Simulation summary

| crystal | space group | case | method | remark | result |
|---|---|---|---|---|---|
| Sr<sub>3</sub>Ga<sub>4</sub>O<sub>9</sub> (100) surface | P-1, No. 2 | outermost layer O, subsurface Sr | r2SCAN | - | surface energy γ 0.8 J/m^2 |
| monoclinic ZrO2 | P21/c | Al on Zr's site next to F on O's site | r2SCAN | - | relative energy of the most stable configuration found at 3.61 Å separation (q = 0, closest pair set to zero) 0.48 eV; relative energy of the most stable configuration found at 3.75 Å separation (q = 0, closest pair set to zero) 0.48 eV; relative energy of the most stable configuration found at 3.96 Å separation (q = 0, closest pair set to zero) 0.45 eV; relative energy of the most stable configuration found at 4.31 Å separation (q = 0, closest pair set to zero) 0.40 eV; relative energy of the most stable configuration found at 4.57 Å separation (q = 0, closest pair set to zero) 0.45 eV; relative energy of the most stable configuration found at 4.81 Å separation (q = 0, closest pair set to zero) 0.45 eV |
| TiFe<sub>4</sub>Sn (111) surface | F-43m, No. 216 | outermost layer Sn, subsurface Fe and, on the other side, outermost layer 3 Fe, subsurface Ti | r2SCAN | - | average surface energy of the two slab faces 1.80 J/m^2; mean direction-averaged surface stress (tensile positive) 1.2 N/m |
| BaSiN<sub>2</sub> | Cmce, No. 64 | Ce incorporated on the Ba sublattice (Ce<sub>Ba</sub>), under the most favorable growth conditions for the defect | r2SCAN with HSE06 band edges | - | E<sub>form</sub> (E<sub>F</sub> at midgap) 0.56 eV |
| CrSi2-type TaGe<sub>2</sub> | - | dilute B incorporated on the Ge sublattice (B<sub>Ge</sub>) | r2SCAN | with a chemical potential of 0.0 eV for the replaced atom | enthalpy of dissolution of the solute from its elemental form 1.30 eV |
| Sr2CoTaO6 | No. 225 | V_{Sr}, in the growth that favours it most | r2SCAN with HSE06 band edges | further charges may be stable | E<sub>form</sub> (E<sub>F</sub> at midgap) 2.03 eV |
| Ca3Ti2O7 | Cmc21 | Ti vacancy | r2SCAN with HSE06 band edges | further charges may be stable | ε(0/4-) − E<sub>v</sub> 1.58 eV; E<sub>c</sub> − ε(0/4-) 2.48 eV |
| Bi<sub>2</sub>(SO<sub>4</sub>)<sub>3</sub> (20-1) surface | C2/c, No. 15 | outermost layer O, subsurface O and 2 O, from the bulk band edges | HSE06 | - | electron affinity (EA) 3.3 eV |
| Co<sub>2</sub>Pt (100) surface | C2/m, No. 12 | outermost layer CoPt, subsurface 2 Co | r2SCAN | - | surface energy γ 2.2 J/m^2 |
| YScO<sub>3</sub> | Ibca, No. 73 | Mg incorporated on the Y sublattice (Mg<sub>Y</sub>), crystallographic site 8e, x/a = 0, y/b = 0.25, z/c = 0.04 | DD-RSH-CAM | - | ε(2+/+) − E<sub>v</sub> 1.76 eV; E<sub>c</sub> − ε(2+/+) 5.18 eV; ε(+/0) − E<sub>v</sub> 1.95 eV; E<sub>c</sub> − ε(+/0) 4.99 eV; ε(0/-) − E<sub>v</sub> 2.18 eV; E<sub>c</sub> − ε(0/-) 4.76 eV |
| TiPdAl (10-11) surface | P6<sub>3</sub>/mmc, No. 194 | outermost layer Al, subsurface Ti | r2SCAN | - | vacuum work function 4.0 eV |
| hexagonal Gd<sub>2</sub>O<sub>3</sub> (0001) surface | - | outermost layer O, subsurface Gd | r2SCAN | - | atom-projected moment m of the Gd atoms closest to the surface 6.84 μB |
| MgGaMoO<sub>4</sub> (110) surface | Imma, No. 74 | outermost layer a half layer of Ga, subsurface MgMoO<sub>4</sub>, from the bulk band edges | HSE06 | - | electron affinity (EA) 2.4 eV |
| Ca<sub>2</sub>P<sub>2</sub>S<sub>6</sub> (010) surface | P2<sub>1</sub>/c, No. 14 | outermost layer a half layer of S, subsurface a half layer of S and CaP | r2SCAN | - | occupied surface-state energy referenced to the valence band top 0.22 eV; direction-averaged surface stress (tensile positive) 0.0 N/m |
| Au4Al | P213 | (111) surface, ending in 3 Au over 3 Au and Al and, on the other side, ending in 3 Au over 3 Au and 3 Al | r2SCAN | - | average surface energy of the two slab faces 0.91 J/m^2; mean direction-averaged surface stress (tensile positive) 1.7 N/m |
| AuSbO<sub>3</sub> | C2/m, No. 12 | Sb vacancy (V<sub>Sb</sub>), assuming phase equilibrium with the bulk decomposition products | r2SCAN with HSE06 band edges | further charges may be stable; The perfect crystal gains by a distortion that a defect or a carrier set off in another calculation, so it is probably unstable at 0 K, and these numbers are for the undistorted form | E<sub>form</sub> (E<sub>F</sub> at midgap) 5.06 eV |